Simulation summary

We ran DFT (PBEsol) on monoclinic CuHg2GaTe2S2 in C2, monoclinic and found that its arithmetic mean of the Voigt and Reuss shear moduli is 20.15 GPa, its VRH Young's modulus is 54.04 GPa, its highest Γ-point phonon frequency of the simulation cell is 307.7 cm-1, its mixing energy relative to CuHg2GaTe4 and CuHg2GaS4 in the I-42m structure is 18.70 meV atom⁻¹, its Poisson's ratio (Hill) is 0.341 and its isotropic aggregate V_P is 3.481 km s⁻¹.
When tetragonal TiNbZn2 in P4/mmm, tetragonal is calculated with PET-OMAD-S (machine-learned potential), the arithmetic mean of the Voigt and Reuss shear moduli is 50.71 GPa, the VRH Young's modulus is 135.0 GPa, the elastic tensor component C11 is 175.6 GPa, the elastic tensor component C12 is 101.7 GPa, the elastic tensor component C13 is 119.0 GPa and the elastic tensor component C33 is 173.6 GPa.
When tetragonal Cs3KS2 in P-4m2, tetragonal is calculated with SevenNet-l3i5+D3(BJ) (machine-learned potential), the arithmetic mean of the Voigt and Reuss shear moduli is 4.76 GPa, the VRH Young's modulus is 12.98 GPa, the elastic tensor component C11 is 22.48 GPa, the elastic tensor component C12 is 16.24 GPa, the elastic tensor component C13 is 9.55 GPa and the elastic tensor component C33 is 28.78 GPa.
We ran rVV10 on monoclinic AuCdI3 in C2/m, monoclinic and found that its arithmetic mean of the Voigt and Reuss shear moduli is 6.08 GPa, its VRH Young's modulus is 16.76 GPa and its Poisson's ratio (Hill) is 0.378.
When orthorhombic Ca2SnSe4 in Pbam, orthorhombic is calculated with SevenNet-0 (machine-learned potential), the arithmetic mean of the Voigt and Reuss shear moduli is 15.05 GPa, the VRH Young's modulus is 39.05 GPa, the highest Γ-point phonon frequency of the simulation cell is 197.8 cm-1, the Poisson's ratio (Hill) is 0.297, the isotropic aggregate V_P is 3.394 km s⁻¹ and the transverse wave speed c_T in a polycrystalline solid is 1.823 km s⁻¹.
We ran MACE-MPA-0 (machine-learned potential) on Sc2HfN2 in Immm and found that its arithmetic mean of the Voigt and Reuss shear moduli is 100.9 GPa, its VRH Young's modulus is 247.7 GPa, its Poisson's ratio (Hill) is 0.228, its isotropic aggregate V_P is 6.357 km s⁻¹, its transverse wave speed c_T in a polycrystalline solid is 3.775 km s⁻¹ and its elastic-constant Debye temperature T_D is 517.6 K.
When trigonal AlPbO3 in P-31m, trigonal is calculated with MACE-MPA-0 (machine-learned potential), the arithmetic mean of the Voigt and Reuss shear moduli is 18.41 GPa, the VRH Young's modulus is 45.47 GPa, the elastic tensor component C11 is 139.5 GPa, the elastic tensor component C12 is 36.68 GPa, the elastic tensor component C13 is 0.32 GPa and the elastic tensor component C33 is 19.06 GPa.
When tetragonal BeZnPb2As4 in I-4, tetragonal is calculated with MACE-MPA-0 (machine-learned potential), the arithmetic mean of the Voigt and Reuss shear moduli is 20.50 GPa, the VRH Young's modulus is 54.94 GPa, the elastic tensor component C11 is 72.00 GPa, the elastic tensor component C12 is 47.92 GPa, the elastic tensor component C13 is 48.22 GPa and the elastic tensor component C33 is 82.91 GPa.
We ran PET-OMat-S (machine-learned potential) on tetragonal ZrMoN in P4/nmm, tetragonal and found that its arithmetic mean of the Voigt and Reuss shear moduli is 124.5 GPa, its VRH Young's modulus is 316.4 GPa, its elastic tensor component C11 is 380.2 GPa, its elastic tensor component C12 is 153.8 GPa, its elastic tensor component C13 is 146.0 GPa and its elastic tensor component C33 is 419.4 GPa.
We ran PET-OMat-S (machine-learned potential) on monoclinic CuCoS2 in P21/m, monoclinic and found that its arithmetic mean of the Voigt and Reuss shear moduli is 35.95 GPa, its VRH Young's modulus is 96.02 GPa, its highest Γ-point phonon frequency of the simulation cell is 418.8 cm-1, its Poisson's ratio (Hill) is 0.335, its isotropic aggregate V_P is 5.500 km s⁻¹ and its transverse wave speed c_T in a polycrystalline solid is 2.737 km s⁻¹.
When monoclinic LaYTa2O8 in C2, monoclinic is calculated with MACE-MPA-0 (machine-learned potential), the arithmetic mean of the Voigt and Reuss shear moduli is 61.20 GPa, the VRH Young's modulus is 160.0 GPa, the Poisson's ratio (Hill) is 0.307, the isotropic aggregate V_P is 5.433 km s⁻¹, the transverse wave speed c_T in a polycrystalline solid is 2.868 km s⁻¹ and the elastic-constant Debye temperature T_D is 402.4 K.
When monoclinic SnSi5 in C2/m, monoclinic is calculated with MACE-MPA-0 (machine-learned potential), the arithmetic mean of the Voigt and Reuss shear moduli is 37.80 GPa, the VRH Young's modulus is 98.25 GPa, the Poisson's ratio (Hill) is 0.299, the theoretical Vickers hardness (H_v, empirical model) is 5.708 GPa, the isotropic aggregate V_P is 6.450 km s⁻¹ and the transverse wave speed c_T in a polycrystalline solid is 3.451 km s⁻¹.
We ran SOGGA on monoclinic BaSrTa4O12 in P2/m, monoclinic and found that its arithmetic mean of the Voigt and Reuss shear moduli is 62.28 GPa, its VRH Young's modulus is 161.2 GPa, its highest Γ-point phonon frequency of the simulation cell is 839.7 cm-1, its Poisson's ratio (Hill) is 0.294, its isotropic aggregate V_P is 5.223 km s⁻¹ and its transverse wave speed c_T in a polycrystalline solid is 2.819 km s⁻¹.
When Hf2ZrIr6Pt3 in C2/m is calculated with SevenNet-0 (machine-learned potential), the arithmetic mean of the Voigt and Reuss shear moduli is 54.65 GPa, the VRH Young's modulus is 153.2 GPa, the highest Γ-point phonon frequency of the simulation cell is 166.3 cm-1, the mixing energy relative to ZrIr2Pt and HfIr2Pt in the P4/mmm structure is -2.050 meV atom⁻¹, the Poisson's ratio (Hill) is 0.401 and the isotropic aggregate V_P is 4.177 km s⁻¹.
When tetragonal Ni5PtCo2 in I4/mmm, tetragonal is calculated with EAM (force field), the arithmetic mean of the Voigt and Reuss shear moduli is 73.83 GPa, the VRH Young's modulus is 196.7 GPa, the highest Γ-point phonon frequency of the simulation cell is 308.1 cm-1, the mixing energy relative to Ni3Co and Pt3Co in the Pm-3m structure is -40.97 meV atom⁻¹, the Poisson's ratio (Hill) is 0.332 and the isotropic aggregate V_P is 5.109 km s⁻¹.
We ran MEAM (force field) on monoclinic CrCo2Ni2 in C2/m, monoclinic and found that its arithmetic mean of the Voigt and Reuss shear moduli is 72.35 GPa, its VRH Young's modulus is 193.6 GPa, its highest Γ-point phonon frequency of the simulation cell is 296.2 cm-1, its mixing energy relative to CrCo4 and CrNi4 in the I4/m structure is -5.583 meV atom⁻¹, its Poisson's ratio (Hill) is 0.338 and its isotropic aggregate V_P is 5.864 km s⁻¹.
We ran r2SCAN meta-GGA on Ag2Pd2Ni in P2/m (remark: doubtful) and found that its arithmetic mean of the Voigt and Reuss shear moduli is 43.51 GPa, its VRH Young's modulus is 118.5 GPa, its highest Γ-point phonon frequency of the simulation cell is 240.6 cm-1, its mixing energy relative to Pd4Ni and Ag4Ni in the R-3m structure is -29.42 meV atom⁻¹, its Poisson's ratio (Hill) is 0.361 and its isotropic aggregate V_P is 4.324 km s⁻¹.
When orthorhombic Cu2HgSnSe2Te2 in Fmm2, orthorhombic is calculated with SevenNet-0 (machine-learned potential), the arithmetic mean of the Voigt and Reuss shear moduli is 9.34 GPa, the VRH Young's modulus is 26.22 GPa, the Poisson's ratio (Hill) is 0.404, the isotropic aggregate V_P is 3.040 km s⁻¹, the transverse wave speed c_T in a polycrystalline solid is 1.220 km s⁻¹ and the elastic-constant Debye temperature T_D is 134.8 K.
When SrTl in Pm-3m is calculated with PET-OMAD-S (machine-learned potential), the arithmetic mean of the Voigt and Reuss shear moduli is 10.96 GPa, the VRH Young's modulus is 28.96 GPa, the elastic tensor component C11 is 31.26 GPa, the elastic tensor component C12 is 24.80 GPa, the elastic tensor component C44 is 23.24 GPa and the Poisson's ratio (Hill) is 0.321.
When monoclinic TiPtS2Se2 in Cm, monoclinic is calculated with PET-MAD-S 1.6+D3(BJ) (machine-learned potential), the arithmetic mean of the Voigt and Reuss shear moduli is 23.79 GPa, the VRH Young's modulus is 59.81 GPa and the Poisson's ratio (Hill) is 0.257.
When trigonal Ga2B4As3Sb3 in P3m1, trigonal is calculated with DFT (PBEsol), the arithmetic mean of the Voigt and Reuss shear moduli is 66.76 GPa, the VRH Young's modulus is 161.6 GPa, the elastic tensor component C11 is 187.5 GPa, the elastic tensor component C12 is 46.37 GPa and the elastic tensor component C13 is 37.99 GPa.
When tetragonal Sc2CoPd in P4/mmm, tetragonal is calculated with MACE-MPA-0 (machine-learned potential), the arithmetic mean of the Voigt and Reuss shear moduli is 47.55 GPa, the VRH Young's modulus is 125.1 GPa, the elastic tensor component C11 is 186.5 GPa, the elastic tensor component C12 is 71.49 GPa, the elastic tensor component C13 is 83.98 GPa and the elastic tensor component C33 is 164.3 GPa.
We ran MACE-MPA-0 (machine-learned potential) on tetragonal NbAu2 in I4/mmm, tetragonal and found that its arithmetic mean of the Voigt and Reuss shear moduli is 43.71 GPa, its VRH Young's modulus is 120.3 GPa, its elastic tensor component C11 is 202.0 GPa, its elastic tensor component C12 is 134.9 GPa, its elastic tensor component C13 is 145.4 GPa and its elastic tensor component C33 is 206.1 GPa.
We ran PBE0 on tetragonal Mg4AsSe2Cl in I4/mmm, tetragonal and found that its arithmetic mean of the Voigt and Reuss shear moduli is 34.06 GPa, its VRH Young's modulus is 84.51 GPa, its elastic tensor component C11 is 114.4 GPa, its elastic tensor component C12 is 49.31 GPa, its elastic tensor component C13 is 34.20 GPa and its elastic tensor component C33 is 58.93 GPa.
When rhombohedral LuScO2 in R-3m, rhombohedral is calculated with r2SCAN meta-GGA, the arithmetic mean of the Voigt and Reuss shear moduli is 61.30 GPa, the VRH Young's modulus is 159.1 GPa, the elastic tensor component C11 is 194.7 GPa, the elastic tensor component C12 is 70.58 GPa, the elastic tensor component C13 is 97.25 GPa and the elastic tensor component C33 is 291.9 GPa.
We ran SevenNet-0 (machine-learned potential) on rhombohedral BaSc2HfO6 in R3, rhombohedral and found that its arithmetic mean of the Voigt and Reuss shear moduli is 58.22 GPa, its VRH Young's modulus is 151.6 GPa, its elastic tensor component C11 is 238.9 GPa, its elastic tensor component C12 is 101.5 GPa, its elastic tensor component C13 is 73.20 GPa and its elastic tensor component C33 is 187.6 GPa.
We ran DFT (PBEsol) on monoclinic KNa2PO3S in Cm, monoclinic and found that its arithmetic mean of the Voigt and Reuss shear moduli is 19.53 GPa, its VRH Young's modulus is 49.54 GPa, its Poisson's ratio (Hill) is 0.269, its isotropic aggregate V_P is 4.992 km s⁻¹ and its transverse wave speed c_T in a polycrystalline solid is 2.808 km s⁻¹.
When Ta4Au in I4/m is calculated with PET-OMAD-S (machine-learned potential), the arithmetic mean of the Voigt and Reuss shear moduli is 56.09 GPa, the VRH Young's modulus is 153.1 GPa, the elastic tensor component C11 is 256.6 GPa, the elastic tensor component C12 is 141.2 GPa, the elastic tensor component C13 is 170.9 GPa and the elastic tensor component C33 is 221.9 GPa.
When hexagonal Ca3BSbO3 in P63/mmc, hexagonal is calculated with MACE-MPA-0+D3(BJ) (machine-learned potential), the arithmetic mean of the Voigt and Reuss shear moduli is 41.48 GPa, the VRH Young's modulus is 103.3 GPa, the elastic tensor component C11 is 141.8 GPa, the elastic tensor component C12 is 44.24 GPa, the elastic tensor component C13 is 31.12 GPa and the elastic tensor component C33 is 116.3 GPa.
When RbSnAs in P3m1 is calculated with PET-MAD-S 1.6 (machine-learned potential), the arithmetic mean of the Voigt and Reuss shear moduli is 16.19 GPa, the VRH Young's modulus is 40.62 GPa, the elastic tensor component C11 is 53.42 GPa, the elastic tensor component C12 is 13.75 GPa, the elastic tensor component C13 is 17.33 GPa and the elastic tensor component C33 is 44.57 GPa.
When hexagonal Nb6RuAlC4 in P-6m2, hexagonal is calculated with PET-MAD-S 1.6 (machine-learned potential), the arithmetic mean of the Voigt and Reuss shear moduli is 87.85 GPa, the VRH Young's modulus is 231.4 GPa, the elastic tensor component C11 is 358.1 GPa, the elastic tensor component C12 is 110.3 GPa, the elastic tensor component C13 is 151.3 GPa and the elastic tensor component C33 is 356.1 GPa.
When tetragonal IrPtNi2Si2 in P4mm, tetragonal is calculated with SevenNet-l3i5 (machine-learned potential), the arithmetic mean of the Voigt and Reuss shear moduli is 55.70 GPa, the VRH Young's modulus is 156.1 GPa, the elastic tensor component C11 is 323.9 GPa, the elastic tensor component C12 is 233.4 GPa, the elastic tensor component C13 is 211.2 GPa and the elastic tensor component C33 is 434.3 GPa.